DFT results

compound & system & method & remark & result \\
\hline
a 4-layer stack of H-MoTe2 in AbA CaC AbA BaB stacking & sites lettered from the bottom, anions in capitals & HSE06 on r2SCAN+rVV10 geometries & not checked against measurements & electrostatic potential offset of layer 2 relative to layer 1 (averaged over each layer's atoms, layers labelled from the bottom) 57.2 mV; electrostatic potential offset of layer 3 relative to layer 2 (averaged over each layer's atoms, layers labelled from the bottom) -49.5 mV; electrostatic potential offset of layer 4 relative to layer 3 (averaged over each layer's atoms, layers labelled from the bottom) -9.3 mV \\
a 5-layer stack of MoS2 in AbA CaC BcB CbC BaB stacking & sites lettered from the bottom, anions in capitals & HSE06 on r2SCAN+rVV10 geometries & not checked against measurements & electrostatic potential offset of layer 2 relative to layer 1 (averaged over each layer's atoms, layers labelled from the bottom) 57.1 mV; electrostatic potential offset of layer 3 relative to layer 2 (averaged over each layer's atoms, layers labelled from the bottom) 50.8 mV; electrostatic potential offset of layer 4 relative to layer 3 (averaged over each layer's atoms, layers labelled from the bottom) -0.2 mV; electrostatic potential offset of layer 5 relative to layer 4 (averaged over each layer's atoms, layers labelled from the bottom) -56.0 mV \\
5-layer WSe$_{2}$ slab with the stacking sequence AbA-CaC-AcA-CaC-AbA & atomic planes listed from the bottom, A/B/C for anions and a/b/c for cations & optB86b-vdW & not checked against measurements & electrostatic potential offset of layer 2 relative to layer 1 (averaged over each layer's atoms, layers labelled from the bottom) 57.6 mV; electrostatic potential offset of layer 3 relative to layer 2 (averaged over each layer's atoms, layers labelled from the bottom) 0.7 mV; electrostatic potential offset of layer 4 relative to layer 3 (averaged over each layer's atoms, layers labelled from the bottom) -0.7 mV; electrostatic potential offset of layer 5 relative to layer 4 (averaged over each layer's atoms, layers labelled from the bottom) -57.6 mV \\
4-layer WS$_{2}$ slab with the stacking sequence AbA BcB CbC BcB & atomic planes listed from the bottom, A/B/C for anions and a/b/c for cations & rev-vdW-DF2 & not checked against measurements & electrostatic potential offset of layer 2 relative to layer 1 (averaged over each layer's atoms, layers labelled from the bottom) -52.3 mV; electrostatic potential offset of layer 3 relative to layer 2 (averaged over each layer's atoms, layers labelled from the bottom) -0.8 mV; electrostatic potential offset of layer 4 relative to layer 3 (averaged over each layer's atoms, layers labelled from the bottom) -8.1 mV \\
5-layer stack of BN in Ab Bc Ca Ac Ba stacking & atomic planes listed from the bottom, A/B/C for anions and a/b/c for cations & optB86b-vdW & not checked against measurements & electrostatic potential offset of layer 2 relative to layer 1 (averaged over each layer's atoms, layers labelled from the bottom) 163.1 mV; electrostatic potential offset of layer 3 relative to layer 2 (averaged over each layer's atoms, layers labelled from the bottom) 145.1 mV; electrostatic potential offset of layer 4 relative to layer 3 (averaged over each layer's atoms, layers labelled from the bottom) -1.2 mV; electrostatic potential offset of layer 5 relative to layer 4 (averaged over each layer's atoms, layers labelled from the bottom) -161.0 mV \\